Calculated properties

HSE06 hybrid DFT gives the Ta(Hf)–C(O) center in o-HfO2 (space group Pca2_1, no. 29) (charge 0, spin 1/2, on the O site with 3 Hf at a mean 2.10 Å, about C1 symmetry, nucleus: Ta with 1 C at 1.96 Å and 6 O at 2.04 to 2.25 Å, part of the defect, 1.96 Å from the atom with the most spin) (remark: transition-metal guests' couplings missed their lab check; this charge is never the stable one; the electron may be partly the host's own; the orbital term is left out, and may be large; the isotropic part lacks core polarization; in a test radical the isotropic part was over 25% off the all-electron value) an anisotropic hf constant b(¹⁸¹Ta) (defined by A∥ = a + 2b) of -12.3 MHz. PBEsol on HSE06 geometries predicts that Cl on O's site next to Ta on Zr's site in monoclinic ZrO2 (space group P21/c) (charge -1, spin 1/2, on the O site with 3 Zr at a mean 2.09 Å, about C1 symmetry, nucleus: Ta with 6 O at 2.09 to 2.32 Å and 1 Cl at 2.39 Å, part of the defect and with the most spin) (remark: transition-metal guests' couplings missed their lab check; this charge is never the stable one; the orbital term is left out, and may be large; the isotropic part lacks core polarization) has an anisotropic hf constant b(¹⁸¹Ta) (defined by A∥ = a + 2b) of -46.8 MHz.